Simulation summary

Compound  Symmetry  Case  Theory  Remark  Result
zincite (ZnO)  -  Li at the Zn position next to S at the O position, ground-state structure at each charge state q  hybrid DFT (HSE06)  not checked against measurements  lowest diagonal component of the elastic dipole tensor in its principal axes, for charge state +1 and a Fermi level at the valence band edge (positive if it swells the crystal) 3.4 eV; middle principal elastic dipole moment at charge +1, Fermi level at VBM (sign convention: positive expands the crystal) 11.9 eV; largest eigenvalue of the defect force-dipole tensor at charge +1, with the Fermi level at the valence band edge (positive when the defect expands the lattice) 16.2 eV
Si-I  -  Bi at a substitutional site next to Zn at a substitutional site, ground-state structure at each charge state q  DFT (r2SCAN)  -  lowest diagonal component of the elastic dipole tensor in its principal axes, for charge state -1 and a Fermi level at the valence band edge (positive if it swells the crystal) 8.9 eV; middle principal elastic dipole moment at charge -1, Fermi level at VBM (sign convention: positive expands the crystal) 10.1 eV; largest eigenvalue of the defect force-dipole tensor at charge -1, with the Fermi level at the valence band edge (positive when the defect expands the lattice) 10.1 eV
4H-SiC  -  Ga at the Si position next to vanadium at the Si position, ground-state structure at each charge state q  DD-r2SCAN  the pair may not be bound; not checked against measurements  lowest diagonal component of the elastic dipole tensor in its principal axes, for charge state -2 and a Fermi level at the valence band edge (positive if it swells the crystal) 14.9 eV; middle principal elastic dipole moment at charge -2, Fermi level at VBM (sign convention: positive expands the crystal) 15.3 eV; largest eigenvalue of the defect force-dipole tensor at charge -2, with the Fermi level at the valence band edge (positive when the defect expands the lattice) 18.6 eV
wurtzite AlN  -  S at the N position next to Zn at the Al position, ground-state structure at each charge state q  DD-r2SCAN  not checked against measurements  minimum principal component of the elastic dipole tensor for q = 0 (positive = expansive) 19.2 eV; intermediate eigenvalue of the elastic dipole tensor in charge state 0 (positive for lattice expansion) 20.7 eV; largest principal value of the elastic dipole tensor in charge state 0 (positive for lattice expansion) 21.0 eV
hexagonal GaN  -  Mn at the Ga position next to Sn at the Ga position, ground-state structure at each charge state q  DFT (r2SCAN)  not checked against measurements  minimum principal component of the elastic dipole tensor for q = 0 (positive = expansive) 12.2 eV; intermediate eigenvalue of the elastic dipole tensor in charge state 0 (positive for lattice expansion) 12.7 eV; largest principal value of the elastic dipole tensor in charge state 0 (positive for lattice expansion) 13.2 eV
rutile SnO2  -  Pd at the Sn position, ground-state structure at each charge state q  HSEsol  the supercell may bias an open shell's anisotropy; not checked against measurements  lowest diagonal component of the elastic dipole tensor in its principal axes, for charge state +1 and a Fermi level at the valence band edge (positive if it swells the crystal) -7.8 eV; middle principal elastic dipole moment at charge +1, Fermi level at VBM (sign convention: positive expands the crystal) -7.8 eV; largest eigenvalue of the defect force-dipole tensor at charge +1, with the Fermi level at the valence band edge (positive when the defect expands the lattice) -4.1 eV
cubic diamond (C)  -  B at a substitutional site next to Sn at a substitutional site, ground-state structure at each charge state q  hybrid DFT (HSE06)  the pair may not be bound  lowest diagonal component of the elastic dipole tensor in its principal axes, for charge state -1 and a Fermi level at the valence band edge (positive if it swells the crystal) 52.7 eV; middle principal elastic dipole moment at charge -1, Fermi level at VBM (sign convention: positive expands the crystal) 52.7 eV; largest eigenvalue of the defect force-dipole tensor at charge -1, with the Fermi level at the valence band edge (positive when the defect expands the lattice) 53.6 eV
ordered Hf0.5Zr0.5O2  Pc  C at the O position next to Ga at the Hf position, ordered alloy, ground-state structure in each charge state  hybrid DFT (HSE06)  not checked against measurements  lowest diagonal component of the elastic dipole tensor in its principal axes, for charge state -3 and a Fermi level at the valence band edge (positive if it swells the crystal) 4.4 eV; middle principal elastic dipole moment at charge -3, Fermi level at VBM (sign convention: positive expands the crystal) 16.0 eV; largest eigenvalue of the defect force-dipole tensor at charge -3, with the Fermi level at the valence band edge (positive when the defect expands the lattice) 21.2 eV
C-type Y2O3  -  La at the Y position next to an Y vacancy, most stable configuration on the diffusion path  hybrid DFT (HSE06)  a rival form or path lies close; not checked against measurements  lowest diagonal component of the elastic dipole tensor in its principal axes, for charge state -3 and a Fermi level at the valence band edge (positive if it swells the crystal) 14.9 eV; middle principal elastic dipole moment at charge -3, Fermi level at VBM (sign convention: positive expands the crystal) 19.8 eV; largest eigenvalue of the defect force-dipole tensor at charge -3, with the Fermi level at the valence band edge (positive when the defect expands the lattice) 27.6 eV
cubic In2O3  -  C at the O position next to Ge at the In position, ground-state structure at each charge state q  DFT (r2SCAN)  not checked against measurements  lowest diagonal component of the elastic dipole tensor in its principal axes, for charge state +3 and a Fermi level at the valence band edge (positive if it swells the crystal) 0.8 eV; middle principal elastic dipole moment at charge +3, Fermi level at VBM (sign convention: positive expands the crystal) 13.0 eV; largest eigenvalue of the defect force-dipole tensor at charge +3, with the Fermi level at the valence band edge (positive when the defect expands the lattice) 19.0 eV
Si2N2O  Cmc21  Sc on Si's site, in its lowest form at each charge  hybrid DFT (HSE06)  the supercell may bias an open shell's anisotropy; not checked against measurements  lowest diagonal component of the elastic dipole tensor in its principal axes, for charge state +1 and a Fermi level at the valence band edge (positive if it swells the crystal) 1.9 eV; middle principal elastic dipole moment at charge +1, Fermi level at VBM (sign convention: positive expands the crystal) 12.9 eV; largest eigenvalue of the defect force-dipole tensor at charge +1, with the Fermi level at the valence band edge (positive when the defect expands the lattice) 14.2 eV
rhombohedral perovskite AlLaO3  -  N at the O position next to a La vacancy, ground-state structure at each charge state q  DD-r2SCAN  rough, as the host's stress is far from linear; not checked against measurements  lowest diagonal component of the elastic dipole tensor in its principal axes, for charge state +2 and a Fermi level at the valence band edge (positive if it swells the crystal) 3.5 eV; middle principal elastic dipole moment at charge +2, Fermi level at VBM (sign convention: positive expands the crystal) 6.7 eV; largest eigenvalue of the defect force-dipole tensor at charge +2, with the Fermi level at the valence band edge (positive when the defect expands the lattice) 15.6 eV
BN  F-43m  Sc on B's site next to a vacancy of B, in the lowest form on its migration path  DFT (r2SCAN)  not checked against measurements  lowest diagonal component of the elastic dipole tensor in its principal axes, for charge state -3 and a Fermi level at the valence band edge (positive if it swells the crystal) 19.7 eV; middle principal elastic dipole moment at charge -3, Fermi level at VBM (sign convention: positive expands the crystal) 44.1 eV; largest eigenvalue of the defect force-dipole tensor at charge -3, with the Fermi level at the valence band edge (positive when the defect expands the lattice) 53.7 eV
β-Si3N4  -  Hf at the Si position next to P at the Si position, ground-state structure at each charge state q  DD-r2SCAN  not checked against measurements  lowest diagonal component of the elastic dipole tensor in its principal axes, for charge state -3 and a Fermi level at the valence band edge (positive if it swells the crystal) 9.7 eV; middle principal elastic dipole moment at charge -3, Fermi level at VBM (sign convention: positive expands the crystal) 25.9 eV; largest eigenvalue of the defect force-dipole tensor at charge -3, with the Fermi level at the valence band edge (positive when the defect expands the lattice) 37.5 eV
ZB GaAs  -  Si at the Ga position next to an As vacancy, ground-state structure at each charge state q  DFT (r2SCAN)  the pair may not be bound  lowest diagonal component of the elastic dipole tensor in its principal axes, for charge state +2 and a Fermi level at the valence band edge (positive if it swells the crystal) 1.5 eV; middle principal elastic dipole moment at charge +2, Fermi level at VBM (sign convention: positive expands the crystal) 1.5 eV; largest eigenvalue of the defect force-dipole tensor at charge +2, with the Fermi level at the valence band edge (positive when the defect expands the lattice) 2.4 eV
m-HfO2  -  interstitial Ta, ground-state structure at each charge state q  DD-r2SCAN  not checked against measurements  lowest diagonal component of the elastic dipole tensor in its principal axes, for charge state +1 and a Fermi level at the valence band edge (positive if it swells the crystal) 9.1 eV; middle principal elastic dipole moment at charge +1, Fermi level at VBM (sign convention: positive expands the crystal) 21.1 eV; largest eigenvalue of the defect force-dipole tensor at charge +1, with the Fermi level at the valence band edge (positive when the defect expands the lattice) 24.2 eV
monoclinic ZrO2  P21/c  La on Zr's site next to Si on Zr's site, in its lowest form at each charge  DFT (r2SCAN)  not checked against measurements  lowest diagonal component of the elastic dipole tensor in its principal axes, for charge state -1 and a Fermi level at the valence band edge (positive if it swells the crystal) -0.1 eV; middle principal elastic dipole moment at charge -1, Fermi level at VBM (sign convention: positive expands the crystal) 18.0 eV; largest eigenvalue of the defect force-dipole tensor at charge -1, with the Fermi level at the valence band edge (positive when the defect expands the lattice) 21.6 eV
ZrSiO4  I4_1/amd  interstitial Mn, most stable configuration on the diffusion path  DFT (r2SCAN)  the supercell may bias an open shell's anisotropy; not checked against measurements  minimum principal component of the elastic dipole tensor for q = 0 (positive = expansive) 12.3 eV; intermediate eigenvalue of the elastic dipole tensor in charge state 0 (positive for lattice expansion) 17.9 eV; largest principal value of the elastic dipole tensor in charge state 0 (positive for lattice expansion) 21.4 eV
α-Al2O3  -  Zr at the Al position next to interstitial H, ground-state structure at each charge state q  hybrid DFT (HSE06)  the supercell may bias an open shell's anisotropy; not checked against measurements  lowest diagonal component of the elastic dipole tensor in its principal axes, for charge state -1 and a Fermi level at the valence band edge (positive if it swells the crystal) 12.1 eV; middle principal elastic dipole moment at charge -1, Fermi level at VBM (sign convention: positive expands the crystal) 32.0 eV; largest eigenvalue of the defect force-dipole tensor at charge -1, with the Fermi level at the valence band edge (positive when the defect expands the lattice) 33.3 eV
cubic ZnS  -  In at the Zn position next to a Zn vacancy, most stable configuration on the diffusion path  DFT (r2SCAN)  a rival form or path lies close; not checked against measurements  lowest diagonal component of the elastic dipole tensor in its principal axes, for charge state -1 and a Fermi level at the valence band edge (positive if it swells the crystal) 0.0 eV; middle principal elastic dipole moment at charge -1, Fermi level at VBM (sign convention: positive expands the crystal) 0.5 eV; largest eigenvalue of the defect force-dipole tensor at charge -1, with the Fermi level at the valence band edge (positive when the defect expands the lattice) 0.8 eV
zincblende GaP  F-43m  Hg at the Ga position, ground-state structure at each charge state q  DD-r2SCAN  not checked against measurements  minimum principal component of the elastic dipole tensor for q = 0 (positive = expansive) 0.2 eV; intermediate eigenvalue of the elastic dipole tensor in charge state 0 (positive for lattice expansion) 7.1 eV; largest principal value of the elastic dipole tensor in charge state 0 (positive for lattice expansion) 7.1 eV
β-Ga2O3  C2/m  C at the O position next to Sn at the Ga position, ground-state structure at each charge state q  DFT (r2SCAN)  not checked against measurements  lowest diagonal component of the elastic dipole tensor in its principal axes, for charge state -1 and a Fermi level at the valence band edge (positive if it swells the crystal) 16.6 eV; middle principal elastic dipole moment at charge -1, Fermi level at VBM (sign convention: positive expands the crystal) 19.1 eV; largest eigenvalue of the defect force-dipole tensor at charge -1, with the Fermi level at the valence band edge (positive when the defect expands the lattice) 20.0 eV
diamond-cubic Ge  Fd-3m  vacancy next to interstitial F, ground-state structure at each charge state q  DFT (r2SCAN)  the spin is unsure  lowest diagonal component of the elastic dipole tensor in its principal axes, for charge state -1 and a Fermi level at the valence band edge (positive if it swells the crystal) -5.4 eV; middle principal elastic dipole moment at charge -1, Fermi level at VBM (sign convention: positive expands the crystal) -3.5 eV; largest eigenvalue of the defect force-dipole tensor at charge -1, with the Fermi level at the valence band edge (positive when the defect expands the lattice) 6.3 eV
HfSiO4  I41/amd  Al on Si's site next to Si on Hf's site, in its lowest form at each charge  hybrid DFT (HSE06)  the supercell may bias an open shell's anisotropy; not checked against measurements  lowest diagonal component of the elastic dipole tensor in its principal axes, for charge state -2 and a Fermi level at the valence band edge (positive if it swells the crystal) 6.6 eV; middle principal elastic dipole moment at charge -2, Fermi level at VBM (sign convention: positive expands the crystal) 13.1 eV; largest eigenvalue of the defect force-dipole tensor at charge -2, with the Fermi level at the valence band edge (positive when the defect expands the lattice) 23.1 eV